Simulation summary

monoclinic Nb2NiS6 (C2/m), neutral Ni self-interstitial (Ni_{i}), 27-atom cell by vdW-DF-cx => DOS near EF (about ±0.4 eV) 0.287 states/eV per atom, spin polarization ratio near the Fermi energy -8.60 %, total spin moment per cell 0.824 μB, maximum site-projected spin moment 0.623 μB
Ge2SeTe (Cm), (010) surface, 4.0 Å film by DFT-r2SCAN => VBM depth below vacuum 5.09 eV
monoclinic SnWF5 (100) surface (C2/c), 8.4 Å film by DFT (LDA) (remark: doubtful: it includes the strain energy of another functional's geometry) => E_surf 0.01 J m-2
orthorhombic GeS (Amm2), Sb replacing Ge (Sb_{Ge}) (4-fold site), 1 in 12 by DFT-r2SCAN => DOS near EF (about ±0.4 eV) 0.145 states/eV per atom